Crystal & Space group & Case & Theory & Remark & Equilibrium E$_{a}$ for Mo-vacancy-assisted diffusion from the ground-state site, Mo-rich [eV] & Activation energy for Mo-vacancy-mediated diffusion at equilibrium under C-rich conditions, referenced to the most stable site [eV] \\
\hline
hexagonal molybdenum monocarbide & P$\bar{6}$m2, hexagonal & calcium impurity atoms dissolved, chemical-potential range limited by precipitation of the pure elements or by vacancies forming spontaneously, without other compounds as competing phases & optB86b-vdW on r²SCAN geometries & the same calculation in r2SCAN missed its lab check; this route is in doubt & 8.47 & 8.02 \\